(110)-oriented InZnSr4 surface (space group No. 123), 8.4 Å thick film
functional: DFT (PBEsol)
DOS within ~0.2 eV of EF: 0.875 states/eV per atom

Au2Nb3 (space group No. 139), Mo at the Au position, 1 of 10 replaced
functional: OFR2
DOS within ~0.4 eV of EF: 0.749 states/eV per atom

Ir2Mo (space group No. 63)
functional: r2SCAN meta-GGA
heat of formation: -0.35 eV atom⁻¹

cobalt (Co) (space group No. 166), (0001) surface, 22.6 Å thick film
functional: DFT (PBEsol)
calculated VBM–CBM gap: 0.00 eV
experiment: bulk Co (P63/mmc): band gap = 0 eV (a metal, no gap)

MgNiSn2 (space group Cmmm), (100) surface, 11.5 Å film
functional: HSE12s
remark: doubtful: it includes the strain energy of another functional's geometry
surface energy σ: 0.82 J m⁻²

YCaNaF6 (space group No. 143), neutral H interstitial, cell size N_atoms = 27
functional: MS1
net spin magnetisation per cell: 1 μ_B
highest spin moment of any atom: 0.395 μ_B

1T-tantalum disulfide (space group No. 164), Se at the Ta position, 1 of 9 replaced
functional: HSE06+D3(BJ)
DOS within ~0.4 eV of EF: 0.267 states/eV per atom

Cs2BaCd2Se4 (space group C2/m)
functional: DFT (PBEsol)
bulk modulus B: 20 GPa

GaZn2CuY4 (space group No. 166), Hg at the Zn position, 1 of 8 replaced
functional: DFT (PBEsol)
DOS within ~0.4 eV of EF: 0.847 states/eV per atom

RuPdPtO6 (space group P312)
functional: rVV10
bulk modulus B: 78 GPa

Ag2CrGaF8 (space group Cmmm), neutral F vacancy (next to 1 Ga), 24-atom cell
functional: vdW-DF-cx
remark: doubtful: the moment doesn't fit the electron count, so bands are partly filled on this k-mesh
net spin magnetisation per cell: 6.259 μ_B
highest spin moment of any atom: 2.754 μ_B

orthorhombic perovskite CoNaF3
functional: r2SCAN meta-GGA
remark: not the ground state
heat of formation: -2.55 eV atom⁻¹

Mg2PbSnSe4 (space group Pmm2), neutral Se vacancy (site 1 of 4), 32-atom cell
functional: HSE06 hybrid DFT
average outward displacement of the defect's nearest neighbors: 0.009 Å
maximum change in position of a host atom: 0.436 Å

Sn2MgO5 (space group No. 36)
functional: SevenNet-l3i5+D3(BJ) (machine-learned potential)
bulk modulus B: 135 GPa

(100)-oriented CuGdOSe surface (space group No. 129), 3.9 Å thick film
functional: r2SCAN meta-GGA
highest spin moment of any atom: 6.755 μ_B

(111)-oriented Ag2Pd6B surface (space group No. 225), 9.3 Å thick film
functional: HSE06 hybrid DFT
electron work function: 4.75 eV

Sn2Ge3SeTe4 (space group No. 44)
functional: DFT (PBEsol)
heat of formation: -0.17 eV atom⁻¹

indium arsenate (InAsO4) (space group No. 141), (100) surface, 10.3 Å thick film
functional: HSE06 hybrid DFT
surface energy σ: 0.49 J m⁻²

AlCu2Ti (space group No. 225), Ta at the Cu position, 1 of 16 replaced
functional: r2SCAN+D3(BJ)
DOS within ~0.4 eV of EF: 0.445 states/eV per atom

Sr2HfS4 (space group Pbam)
functional: rev-vdW-DF2
CBM effective mass: 0.56 m_e

CuIn2AsSe2 (space group I-4m2), Br substituting for Se, 1 in 10
functional: HSE06 hybrid DFT
calculated widest DOS gap near the Fermi level EF: 0.411 eV
calculated energy gap between occupied and unoccupied states: 0.000 eV

Fe2Pd8Al (space group C2/m), (100) surface, 19.8 Å film
functional: GAM
electron work function: 4.13 eV

baddeleyite-type TiO2 (space group P21/c)
functional: DFT (PBEsol)
lattice parameter a: 4.780 Å
length of lattice vector b: 4.861 Å
lattice parameter c: 5.002 Å

LN-type zinc metatitanate, Re at the Zn position, 1 of 8 replaced
functional: r2SCAN meta-GGA
net spin magnetisation per cell: 1 μ_B